First-principles data

ScAl (space group Pm-3m), Ru migration by the vacancy mechanism, on Al's site, paired with a vacancy of Al / r2SCAN / QB(Ru, TS) from Bader charge analysis -2.38 e / m_Ru at the TS 0 μ_B / V_rel (saddle point) 2.4 Å³ / shortest Ru-Sc interatomic distance at the saddle point 2.78 Å / shortest Ru-Al interatomic distance at the saddle point 3.17 Å
conversion of Ga(OH)₂(NHGaCl₂(H₂O))(H₂O) into GaCl₂(OOH)(H₂O) and Ga(OH)₂(NH₂)(H₂O) by reaction with H₂O₂ in water, 1 mol dm⁻³ in pure water, undissociated forms, no explicit solvent / ωB97M-V/SMD//B3LYP-D4 (remark: checked against only a few measurements) / free energy of reaction ΔGr (T = 25 °C) 11.8 kJ/mol / electronic reaction energy 26.9 kJ/mol
reaction RhCp(CO)2* → Rh(CO)2* + (Cp)* on Rh(211) precovered with 1.7 (Cp) per nm², periodic surface cell of 1.78 square nanometres / harmonic transition-state theory on optB88-vdW//rev-vdW-DF2 (remark: the same calculation in rev-vdW-DF2 missed its lab check on clean surfaces' barriers; the layer rearranges into a higher form than its reference, and a lower one may exist; an adsorbate's ring lies on the surface, and has nearly left its metal; the search may have missed a lower arrangement of the layer; may be too fast, as any rise to the separated fragments isn't counted) / base-10 logarithm of the forward reaction rate constant in s⁻¹ at 200 °C 8.9 / base-10 logarithm of the forward reaction rate constant in s⁻¹ at 300 °C 9.8 / base-10 logarithm of the forward reaction rate constant in s⁻¹ at 400 °C 10.4
amorphous Ga2O3, O atom (bonded to 3 Ga; 3.33 Å from the defect) at interstitial H (charge -1; as a hydroxyl; nearest metals Ga at 2.4 Å, Ga at 2.6 Å, Ga at 3.0 Å, Ga at 3.4 Å and Ga at 3.4 Å) / LAK on r²SCAN geometries (remark: such values missed their lab check; a learned potential made the glass; metals trap two of the electrons; includes a lasting rearrangement of the glass) / electric quadrupole coupling constant C_Q of the O-17 nucleus 3.84 MHz
oxygen vacancy (V_O) close to the interface between amorphous ZrO₂ and amorphous Al₂O₃, 0.1 Å deep in the a-Al₂O₃ layer measured from interface 1, bonded to 2 Al and 1 Zr / HSE06 (remark: one site in one model; a metastable level; this method missed its lab check) / thermodynamic transition level ε(+1/0) relative to the valence band maximum of amorphous ZrO₂ 3.48 eV / E_CBM(a-ZrO₂) − ε(+1/0) 1.59 eV / thermodynamic transition level ε(+1/0) relative to the valence band maximum of amorphous Al₂O₃ 3.52 eV / E_CBM(a-Al₂O₃) − ε(+1/0) 1.92 eV
S vacancy near the interface of amorphous HfO₂ on monolayer MoS₂, 1.5 Å from interface 1 on the monolayer MoS₂ side, 3-fold Mo-coordinated site / r²SCAN+rVV10 (remark: one site in one model; shallow levels aren't counted; a nearby site is lower; a lower state of another sort isn't counted; a broken-symmetry spin state) / stable defect charge at EF = EV of 1L-MoS₂ 0.00 e / energetically favored charge state for a Fermi energy at the bottom of the conduction band of single-layer MoS₂ -1 e
wet-etch step in which HF in water breaks the Ge-Si bond of the SiGe cluster model Ge(SiH₃)(OH)₂-SiH₃, no added explicit waters, c(etchant) = 1 mol dm⁻³, adduct-free direct pathway / DLPNO-CCSD(T)/CBS//B3LYP-D4 plus ωB97M-V/SMD solvation (remark: this method missed its lab check; ωB97M-V's barriers for Ge and SiGe are far above those from measured etch rates) / ΔG‡ at 25 °C (maximum rise in G from the reactants or any prior minimum) 191.4 kJ/mol / log10 of the per-bond transition state theory rate in s⁻¹ at 25 °C in 1 M etchant -20.7
an O vacancy in amorphous In-Mg oxide (In:Mg = 5:1), mean over sites / HSE06 (relaxed in HSE06) + transition-state theory with r²SCAN prefactors (remark: a learned potential made the glass; not checked against measurements) / log10 rate constant (s⁻¹) at 100 °C for the lowest-barrier vacancy migration step, q = +2 4.7 / log10 rate constant (s⁻¹) at 250 °C for the lowest-barrier vacancy migration step, q = +2 7.1 / log10 rate constant (s⁻¹) at 400 °C for the lowest-barrier vacancy migration step, q = +2 8.4
2H-MoTe2 (space group P63/mmc), Na on Mo's site / DD-RSH-CAM (remark: this charge state isn't settled) / d_min(Na–Te), q = -3 2.87 Å / displacement of Na from the lattice site in charge state -3 0.08 Å
the reaction H2* → 2 H* on Ru(10-15) precovered with 14.8 H per nm², 1.35 nm² cell / harmonic transition-state theory on r²SCAN+rVV10//rev-vdW-DF2 (remark: the same calculation in rev-vdW-DF2 missed its lab check on clean surfaces' barriers; the layer has a lower arrangement that the search missed) / log10 of the reactive sticking probability at 300 °C, assuming no blocking by the layer 0.0
bare MgO(100), one impact of a neutral 35 eV Ar atom, incident along the normal, aimed at a point 0.1 Å from the highest atom, which is O, on a line that passes 0.09 Å from O at the top and 0.10 Å from Mg 2.1 Å below the top, slab at 0 K, depths below the host's highest atom, negative above it / r²SCAN molecular dynamics (remark: the total energy wasn't well conserved; one trajectory, not a mean) / kinetic energy of the substrate at t = 48.2 fs 15.34 eV / kinetic energy of the substrate at t = 78.8 fs 12.31 eV / kinetic energy of the substrate at t = 99.1 fs 12.18 eV / kinetic energy of the substrate at t = 116.6 fs 14.58 eV / kinetic energy of the substrate at t = 142.9 fs 14.24 eV / kinetic energy of the substrate at t = 155.7 fs 10.75 eV
cubic Si (space group Fd3̄m), interstitial Ge at the 90° Shockley partial, Burgers vector 1/6⟨112⟩, line along ⟨110⟩, glide plane (111), core structure: glide set, with the double-period reconstruction, one defect per 15.4 Å of line / HSE06 on r²SCAN geometries (remark: not checked against measurements) / equilibrium charge state q at the dislocation core for EF = E_VBM + Eg/2 0.00 e / lowest-formation-energy charge state in the bulk crystal, EF at midgap 2 e / (+1/0) transition level above the bulk valence band maximum for the defect at the dislocation core 0.54 eV / (0/-1) transition level above the bulk valence band maximum for the defect at the dislocation core 0.79 eV / bulk defect level (+2/0) above Ev 0.63 eV
β-Si₃N₄, Si_N-Si_N complex, charge +1, spin 1/2, on the N site with 3 Si at a mean 1.73 Å and the N site with 3 Si at a mean 1.73 Å, about C3 symmetry, nucleus: N with 3 Si at 1.78 Å, 5.29 Å from the atom with the most spin / HSE06 (remark: this charge is never the stable one) / p-orbital spin population in the atom's PAW sphere 0.044 electrons
clean Au(100) surface after uptake of 17.8 F atoms/nm², reaction F(g) → F(surface), in-plane supercell area: 1.34 nm2 / RPBE//r²SCAN+rVV10 (remark: r2SCAN+rVV10 missed its lab check; a rebuilt layer, which a real surface needn't reach) / mean energy change of the reaction on going from zero to this coverage -2.34 eV
4H-SiC (space group P6₃mc), N_C-O_C complex, h-site C next to h-site C, N↑ − N↓ equivalent to 1 μB with defect charge +2 and 0 μB with defect charge +1, not the ground-state form but a metastable one at charge +1 / HSE06 (remark: the pair isn't bound at some charges) / total mass-weighted distortion ΔQ (+2/+1) 2.35 amu^½ Å / max. atomic displacement, +2/+1 0.26 Å
reaction Cu(hfac)2(g) + 5 H2(g) + 8 O2(g) → Cu(s) + 10 CO2(g) + 12 HF(g), hfac: hexafluoroacetylacetonate / rev-vdW-DF2 (remark: this method missed its lab check, putting depositions too far uphill) / ΔEel for the reaction -39.52 eV / Gibbs free energy of reaction at 200 °C and 1 bar partial pressure of each gas -44.84 eV / Gibbs free energy of reaction at 300 °C and 1 bar partial pressure of each gas -46.06 eV / Gibbs free energy of reaction at 400 °C and 1 bar partial pressure of each gas -47.28 eV